{"compound": "the reaction WCl5* + Si* → WCl4* + SiCl* on Si-terminated tetragonal WSi2(112)", "method": "rev-vdW-DF2", "remark": "a lower path, on which other bonds change too, may exist; a reactant or product has no intact minimum", "breaking W-Cl bond distance at the TS [Å]": 3.08, "transition-state Cl–Si distance for the bond being formed [Å]": 2.25, "ν_imag of the transition state (magnitude, slab frozen) [cm⁻¹]": 126, "transition-state net Bader charge of the adsorbate [e]": -1.26, "zero-point energy contribution to the forward activation barrier [eV]": -0.01}
{"compound": "elementary step WOCl4* + B* → WOCl3* + BCl* on W(110)", "method": "rev-vdW-DF2", "remark": "the barrier may be far too high, as the path may not begin at the reactant's lowest pose", "breaking W-Cl bond distance at the TS [Å]": 2.77, "transition-state Cl–B distance for the bond being formed [Å]": 2.27, "ν_imag of the transition state (magnitude, slab frozen) [cm⁻¹]": 208, "transition-state net Bader charge of the adsorbate [e]": -2.36, "zero-point energy contribution to the forward activation barrier [eV]": -0.02}